Calculated properties

DFT (r2SCAN) run on SrZnSi (P63/mmc) finished: spin polarisation of the current, negative for the minority spin = 0.0 %
r2SCAN+rVV10 run on ZrSb (Cmcm) finished: spin polarisation of the current, negative for the minority spin = 3 %, root-mean-square Fermi velocity = 2.48 10⁵ m/s, lowest plasma frequency of any direction = 1.96 eV, resistivity times mean free path = 29.7 10⁻¹⁶ Ω m², resistivity times mean free path, along the best axis = 26.3 10⁻¹⁶ Ω m², resistivity times mean free path, along the worst axis = 34.1 10⁻¹⁶ Ω m²
r2SCAN+rVV10 run on Sr3Mg5Hg6Te2 (R-3m) finished: spin polarisation of the current, negative for the minority spin = 0.0 %, root-mean-square Fermi velocity = 7.99 10⁵ m/s, resistivity times mean free path = 29.6 10⁻¹⁶ Ω m², resistivity times mean free path, along the best axis = 19.8 10⁻¹⁶ Ω m², highest plasma frequency of any direction = 4.57 eV, difference between the highest and the lowest plasma frequency = 4.14 eV
DFT (r2SCAN) run on BaNiAsH (P4/nmm) finished: spin polarisation of the current, negative for the minority spin = 0.0 %, lowest plasma frequency of any direction = 0.63 eV, highest plasma frequency of any direction = 4.38 eV, resistivity times mean free path = 18.9 10⁻¹⁶ Ω m², resistivity times mean free path, along the best axis = 12.8 10⁻¹⁶ Ω m², resistivity times mean free path, along the worst axis = 452.7 10⁻¹⁶ Ω m²
r2SCAN+rVV10 run on WReTe2 (Cm) finished: spin polarisation of the current, negative for the minority spin = 0.0 %, root-mean-square Fermi velocity = 4.09 10⁵ m/s, lowest plasma frequency of any direction = 0.23 eV, resistivity times mean free path = 71.0 10⁻¹⁶ Ω m², resistivity times mean free path, along the best axis = 24.2 10⁻¹⁶ Ω m², highest plasma frequency = 2.99 eV
DFT (r2SCAN) run on ZrRh (Pnma) finished: spin polarisation of the current, negative for the minority spin = 0.0 %, lowest plasma frequency of any direction = 2.80 eV, highest plasma frequency of any direction = 3.26 eV, resistivity times mean free path = 22.6 10⁻¹⁶ Ω m², resistivity times mean free path, along the best axis = 20.6 10⁻¹⁶ Ω m², resistivity times mean free path, along the worst axis = 26.4 10⁻¹⁶ Ω m²
DFT (r2SCAN) run on NaReO3 (Pm-3m) finished: spin polarisation of the current, negative for the minority spin = 0.0 %, lowest plasma frequency of any direction = 5.47 eV, highest plasma frequency of any direction = 5.47 eV, resistivity times mean free path = 10.5 10⁻¹⁶ Ω m², resistivity times mean free path, along the best axis = 10.5 10⁻¹⁶ Ω m², resistivity times mean free path, along the worst axis = 10.5 10⁻¹⁶ Ω m²
DFT (r2SCAN) run on Zr3Se4 (P63/m) finished: spin polarisation of the current, negative for the minority spin = 0.0 %, lowest plasma frequency of any direction = 1.63 eV, highest plasma frequency of any direction = 1.90 eV, resistivity times mean free path = 58.1 10⁻¹⁶ Ω m², resistivity times mean free path, along the best axis = 52.9 10⁻¹⁶ Ω m², resistivity times mean free path, along the worst axis = 72.0 10⁻¹⁶ Ω m²
DFT (r2SCAN) run on skutterudite-type nickel triphosphide finished: spin polarisation of the current, negative for the minority spin = 0.0 %, lowest plasma frequency of any direction = 2.67 eV, highest plasma frequency of any direction = 2.67 eV, resistivity times mean free path = 21.5 10⁻¹⁶ Ω m², resistivity times mean free path, along the best axis = 21.5 10⁻¹⁶ Ω m², resistivity times mean free path, along the worst axis = 21.5 10⁻¹⁶ Ω m²
DFT (PBEsol) run on Ta3VBC3 (Cmcm) finished: spin polarisation of the current, negative for the minority spin = 0.0 %, difference between the highest and the lowest plasma frequency = 3.48 eV
r2SCAN+rVV10 run on Nb2CCl2 MXene (P-3m1) finished: spin polarisation of the current, negative for the minority spin = 0.0 %, root-mean-square Fermi velocity = 4.96 10⁵ m/s, lowest plasma frequency of any direction = 0.67 eV, resistivity times mean free path = 24.2 10⁻¹⁶ Ω m², resistivity times mean free path, along the best axis = 16.7 10⁻¹⁶ Ω m², resistivity times mean free path, along the worst axis = 234.3 10⁻¹⁶ Ω m²
DFT (r2SCAN) run on Y3Sc2Si3 (P63/mcm) finished: spin polarisation of the current, negative for the minority spin = 0.0 %, lowest plasma frequency of any direction = 1.82 eV, highest plasma frequency of any direction = 1.92 eV, resistivity times mean free path = 35.5 10⁻¹⁶ Ω m², resistivity times mean free path, along the best axis = 29.3 10⁻¹⁶ Ω m², resistivity times mean free path, along the worst axis = 39.7 10⁻¹⁶ Ω m²